Calculated properties

a collision-limit estimate on CCSD(T)//PBE0-D3(BJ) run on gas-phase reaction Re(CO)4 → Re(CO)3 + CO (remark: not checked against measurements; the program warned about an electronic state) finished: log10 of an upper bound on the high-pressure rate constant in s⁻¹ (200 °C) = -2.8, log10 of an upper bound on the high-pressure rate constant in s⁻¹ (300 °C) = 0.9, log10 of an upper bound on the high-pressure rate constant in s⁻¹ (400 °C) = 3.5
a collision-limit estimate on CCSD(T)//PBE0-D3(BJ) run on the gas-phase reaction SiCl3(OAc) → SiCl3 + OAc (remark: not checked against measurements; the program warned about an electronic state) finished: log10 of an upper bound on the high-pressure rate constant in s⁻¹ (200 °C) = -34.7, log10 of an upper bound on the high-pressure rate constant in s⁻¹ (300 °C) = -25.2, log10 of an upper bound on the high-pressure rate constant in s⁻¹ (400 °C) = -18.6
a collision-limit estimate on PBE0-D3(BJ) run on the gas-phase reaction IrCp(CO)(NCMe) → IrCp(CO) + MeCN, NCMe: acetonitrile (remark: not checked against measurements; a ground state's spin is unsure) finished: log10 of an upper bound on the high-pressure rate constant in s⁻¹ (200 °C) = 0.4
a collision-limit estimate on PBE0-D3(BJ) run on gas-phase reaction Ti(SiMe3)(OMe)3 → Ti(OMe)3 + SiMe3 (remark: not checked against measurements) finished: log10 of an upper bound on the high-pressure rate constant in s⁻¹ (200 °C) = -1.1, log10 of an upper bound on the high-pressure rate constant in s⁻¹ (300 °C) = 2.6, log10 of an upper bound on the high-pressure rate constant in s⁻¹ (400 °C) = 5.2
a collision-limit estimate on ωB97M-V//PBE0-D3(BJ) run on gas-phase reaction WCl5(NCMe) → WCl5 + MeCN, NCMe: acetonitrile (remark: not checked against measurements; spin-orbit coupling is treated only roughly) finished: log10 of an upper bound on the high-pressure rate constant in s⁻¹ (200 °C) = 9.4, log10 of an upper bound on the high-pressure rate constant in s⁻¹ (300 °C) = 10.8, log10 of an upper bound on the high-pressure rate constant in s⁻¹ (400 °C) = 11.7
a collision-limit estimate on CCSD(T)//PBE0-D3(BJ) run on gas-phase reaction CoF2 → CoF + F (remark: not checked against measurements; the program warned about an electronic state; a large T1 diagnostic) finished: log10 of an upper bound on the high-pressure rate constant in s⁻¹ (200 °C) = -44.4, log10 of an upper bound on the high-pressure rate constant in s⁻¹ (300 °C) = -33.7, log10 of an upper bound on the high-pressure rate constant in s⁻¹ (400 °C) = -26.3
a collision-limit estimate on PBE0-D3(BJ) run on gas-phase reaction ZnMePh → ZnMe + Ph (remark: not checked against measurements) finished: log10 of an upper bound on the high-pressure rate constant in s⁻¹ (200 °C) = -18.3, log10 of an upper bound on the high-pressure rate constant in s⁻¹ (300 °C) = -11.9, log10 of an upper bound on the high-pressure rate constant in s⁻¹ (400 °C) = -7.4
a collision-limit estimate on CCSD(T)//PBE0-D3(BJ) run on gas-phase reaction Mg(SiH3)2 → Mg(SiH3) + SiH3 (remark: not checked against measurements) finished: log10 of an upper bound on the high-pressure rate constant in s⁻¹ (400 °C) = -1.6
a collision-limit estimate on CCSD(T)//PBE0-D3(BJ) run on gas-phase reaction NiCl2(CO) → NiCl2 + CO (remark: not checked against measurements; a ground state's spin is unsure; the program warned about an electronic state) finished: log10 of an upper bound on the high-pressure rate constant in s⁻¹ (200 °C) = 10.4, log10 of an upper bound on the high-pressure rate constant in s⁻¹ (300 °C) = 11.4, log10 of an upper bound on the high-pressure rate constant in s⁻¹ (400 °C) = 12.0
a collision-limit estimate on ωB97M-V//PBE0-D3(BJ) run on gas-phase reaction ZrCpF3 → ZrCpF2 + F (remark: not checked against measurements) finished: log10 of an upper bound on the high-pressure rate constant in s⁻¹ (200 °C) = -51.9, log10 of an upper bound on the high-pressure rate constant in s⁻¹ (300 °C) = -39.9, log10 of an upper bound on the high-pressure rate constant in s⁻¹ (400 °C) = -31.5
a collision-limit estimate on CCSD(T)//PBE0-D3(BJ) run on gas-phase reaction Hf(NMe2)(OMe)3 → Hf(OMe)3 + NMe2 (remark: not checked against measurements) finished: log10 of an upper bound on the high-pressure rate constant in s⁻¹ (200 °C) = -22.3, log10 of an upper bound on the high-pressure rate constant in s⁻¹ (300 °C) = -15.0, log10 of an upper bound on the high-pressure rate constant in s⁻¹ (400 °C) = -9.9
a collision-limit estimate on CCSD(T)//PBE0-D3(BJ) run on gas-phase reaction Mo(PF3)5 → Mo(PF3)4 + PF3 (remark: not checked against measurements) finished: log10 of an upper bound on the high-pressure rate constant in s⁻¹ (200 °C) = 0.9, log10 of an upper bound on the high-pressure rate constant in s⁻¹ (300 °C) = 4.1, log10 of an upper bound on the high-pressure rate constant in s⁻¹ (400 °C) = 6.3